Compound, Space group, Case, Theory, Remark, Result
the reaction Al(N(CH3)2)3Cl* → Al(N(CH3)2)2Cl* + N(CH3)2* on Al/Ir-terminated IrAl(110), -, -, RPBE//rev-vdW-DF2, DFT didn't follow the whole path, "forward barrier E_a,fwd, referenced to the adsorbed reactant 0.50 eV"
a free-standing (0001) film of 10 cation layers cut from wurtzite (P63mc) GaN, -, "2×2 cell, with 3 × (F⁻ added on the positive face and H⁺ added on the negative face) per 35 Å² cell", r2SCAN+rVV10, not checked against measurements, "eff. coordination no., cation layer 1 from the positive-polarization side 4.2; eff. coordination no., cation layer 2 from the positive-polarization side 4.0; eff. coordination no., cation layer 3 from the positive-polarization side 4.0; eff. coordination no., cation layer 4 from the positive-polarization side 4.0; eff. coordination no., cation layer 5 from the positive-polarization side 4.0; eff. coordination no., cation layer 6 from the positive-polarization side 4.0"
clean (111) surface of iridium, -, "Si atom (in Br2Si; bonded to 2 Br, and to 2 Ir of the surface) of reacted SiBr4 (split into Br2Si (on Ir) and 2 × Br (on Ir)), 0.98 nm⁻² coverage", r2SCAN ΔSCF on r2SCAN+rVV10 geometries, not checked against measurements; other products may be lower, "silicon 2p3/2 core-electron binding energy shift (ΔCEBE) from Si bonded to 4 Br in gaseous SiBr4, after addition of the work function of the surface without adsorbate -3.84 eV; initial-state contribution to ΔCEBE(Si 2p3/2) w.r.t. Si bonded to 4 Br in an isolated SiBr4 molecule, with the work function φ of the adsorbate-free slab added -1.05 eV; core-hole screening part of ΔE_B(Si 2p3/2) relative to Si coordinated by 4 Br in SiBr4(g), with the adsorbate-free work function Φ added -2.79 eV"
second transition state in the aqueous cleavage of the Si-Si bond of SiH3-SiH3 (a cluster model of silicon) by OH⁻, -, "3 further explicit waters, etchant at 1 mol/L, associative path; at this point: Si-Si breaks", ωB97M-V/SMD//B3LYP-D4, -, Wiberg bond index of the Si–Si bond to the leaving group 0.63; IAO-derived charge of the silicon center 0.75 e; IAO charge q(Si) of the leaving atom 0.01 e
gas-phase ion-pair formation e⁻ + GeMe2(OMe) → GeMe(OMe)⁺ + CH3⁻ + e⁻, -, -, r2SCAN-D4//ωB97X-D3(BJ), not checked against measurements, "E_th (thermochemical, 0 K) 9.72 eV"
single interstitial Cu atom in a-Zr61Ni39, -, "seeded in the largest open-volume sites and relaxed, site-averaged", PBEsol on r2SCAN geometries, not checked against measurements; a learned potential made the glass; some hops end in hardly any well, saddle-point solution energy of the lowest-barrier hop vs. bulk Cu 0.69 eV
gas-phase electron-impact dissociative ionization e + CF2I2 → CF2I⁺ + I + 2e, -, -, r2SCAN-D4//ωB97X-D3(BJ), -, "E_th (thermochemical, 0 K) 10.04 eV"
gaseous CuCp(NH3), -, name: ammine(cyclopentadienyl)copper, binary-encounter-Bethe (BEB) theory on Hartree-Fock orbitals with an ωB97M-V threshold, not checked against measurements; Hartree-Fock's electronic state may differ from DFT's, electron collisional ionisation rate coefficient in a Maxwellian plasma with kT_e = 2 eV 1.7e-15 m³/s; electron collisional ionisation rate coefficient in a Maxwellian plasma with kT_e = 3 eV 7.6e-15 m³/s; electron collisional ionisation rate coefficient in a Maxwellian plasma with kT_e = 5 eV 3.3e-14 m³/s; electron collisional ionisation rate coefficient in a Maxwellian plasma with kT_e = 10 eV 1.3e-13 m³/s
Al-for-Ti substitution in amorphous Ti35Al15N50, -, mean of the per-site values, PBEsol on r2SCAN geometries, not checked against measurements; a learned potential made the glass, substitutional formation energy referenced to bulk Al and bulk Ti 1.24 eV
bare Ru(0001), -, "reaction MoCl5 → MoCl4* + Cl* at a full inhibitor layer of 3-hexyne (bound by hexyne → C6H9* + ½ H2; 3.2 per nm²), less one molecule per cell,, 1.57 nm² cell, gas at 10 Pa", transition-state theory on optB88-vdW//r2SCAN+rVV10, not checked against measurements; an unconfirmed saddle; its electronic state is in doubt; with estimated vibrations, base-10 logarithm of the reverse rate coefficient in s⁻¹ at 400 °C 0.0
neutral loss of SiH3 on electron ionization of gas-phase V(SiH3)3 (giving rearranged V(SiH3)2⁺ + 2e⁻), -, -, ωB97M-V//ωB97X-D3(BJ), not checked against measurements, "E_th (thermochemical, 0 K) 7.42 eV"
transfer of one N(CH3)2 ligand from adsorbed Mo(N(CH3)2)2 to the Mo(110) surface (leaving adsorbed Mo(N(CH3)2)), -, -, optB88-vdW//rev-vdW-DF2, this method puts whole depositions too far uphill, "energy change of the surface reaction, each species adsorbed on its own 0.59 eV"
amorphous Al2O3 with 7.2 F per nm², -, "surface Al atom (bonded to F and 4 O, and to C of the adsorbate; 1.8 Å below the adsorbate-free surface's top heavy atom) beside intact adsorbed CO, coverage 0.90 per nm²", r2SCAN ΔSCF on r2SCAN+rVV10 geometries, "its lab check passed, but had no case like this; one small patch, and a learned potential made the glass; the surface is metastable, as it has a lower form", XPS chemical shift of Al 2p3/2 from the substrate component 0.83 eV; initial-state term of ΔE_B(Al 2p3/2) relative to the substrate line 0.66 eV; final-state relaxation term in BE(Al 2p3/2) − BE(substrate Al 2p3/2) 0.17 eV
gaseous SiHCl2I, -, name: dichloroiodosilane, r2SCAN-D4//ωB97X-D3(BJ), -, AIE 9.63 eV
amorphous SiO2 with 2.1 OSiMe3 and 2.1 OH per nm², -, "band of the rock of CH3 bonded to Si (mixed with the antisymmetric Si-C stretch of CH3 bonded to Si; motion of the slab's own bonds; the 3rd highest in wavenumber of 3 such; 10 modes per cell), 1.5 nm² cell", r2SCAN+rVV10, "not checked against measurements; one small patch, and a learned potential made the glass; less sure, as it couples to atoms that were held", IR band intensity per simulation cell (electric field along the surface normal) 4.6 km/mol
the reactant complex of the gas-phase reaction WCl5 + SiF(OH)(OSiH3)2 → W(OSiF(OSiH3)2)Cl4 + HCl, -, doublet; second reactant: a molecular model of a silanol beside a fluoride; surface modeled: silica, ωB97X-D3(BJ), -, H-Cl internuclear distance for the bond formed in going from reactants to products 2.73 angstrom; Mayer bond index of the H-Cl bond that the reaction creates 0.00
KCu4Se3, #123, r2SCAN-optimized geometry, HSE06, -, ⟨v_F⟩ 4.50 ×10⁵ m/s
delta-Ni2Al3, -, -, RPBE//rev-vdW-DF2, not checked against measurements, "ΔG_f(200 °C), harmonic approximation -0.575 eV per atom; ΔG_f(300 °C), harmonic approximation -0.571 eV per atom; ΔG_f(400 °C), harmonic approximation -0.567 eV per atom"
otherwise H-covered Si(001)-2×1, -, "reaction AsH2* + H* → AsH* + H2(g) (elimination from an adsorbed fragment; the group's H leaves with the other site's H, and its As atom bonds to that site) at the two atoms of one dimer (Si-AsH2 and Si-H), 2.36 nm² cell", transition-state theory on RPBE//r2SCAN+rVV10, not checked against measurements; a structure isn't fully relaxed, log10(k/s⁻¹) at 400 °C -2.2; log10(k/s⁻¹) at 600 °C 1.8; log10(k/s⁻¹) at 800 °C 4.2; log10(k/s⁻¹) at 1000 °C 5.9
InGaZnO4 in the amorphous state, -, "O atom (neighbours Ga at 1.89 Å (which has 4 O), Zn at 2.11 Å (5 O), In at 2.15 Å (5 O), In at 2.54 Å (6 O); 2.41 Å from the defect) at interstitial H (charge -1; as H on metal; nearest metals Zn at 1.8 Å, Ga at 1.8 Å, In at 2.1 Å, In at 2.7 Å and Zn at 3.1 Å)", r2SCAN, "not checked against measurements; a learned potential made the glass; usually not the lowest form at this charge; without the cell's charged background, about 0.2 eV higher per unit of positive charge; with the core hole its sign may differ", initial-state chemical shift of the O 1s binding energy from its mean in the defect-free film -0.52 eV; initial-state ΔBE(O 1s) vs. the same atom without the defect -0.27 eV
lone tantalum adatom on suspended monolayer 1H-WS2 with one oxygen dopant replacing an S atom of the upper face, -, transition-state structure for through-plane migration across the sheet, r2SCAN+rVV10, -, closest Ta–W distance 2.53 angstrom; sheet distortion energy (E_dist) 8.52 eV
lone Cu adatom on Cu(111) capped with one pseudomorphic Ir monolayer, -, -, RPBE, the same calculation in r2SCAN+rVV10 missed its lab check on metal adatoms; probably depends on the cell's size; the added element's arrangement is assumed, E_b of the adatom relative to the free atom (negative = bound) -2.550 eV
Ir on Hf's site in amorphous Hf41Si11N48, -, mean over sites, PBEsol on r2SCAN geometries, not checked against measurements; a learned potential made the glass, substitutional formation energy referenced to bulk Ir and bulk Hf 2.99 eV
I/NiAl(110) with 8.7 I atoms nm⁻² adsorbed on the originally clean surface, -, in-plane supercell area: 0.92 nm2, r2SCAN+rVV10, "a rebuilt layer, which a real surface needn't reach; from a provisional projection", "initial-state average ICOHP of the back bonds to Al left unbroken, for surface Ni that gains 1 added I neighbors -1.55 eV; back-bond strength as mean ICOHP after modification, intact Ni–Al bonds of surface Ni bonded to 1 added I -1.51 eV"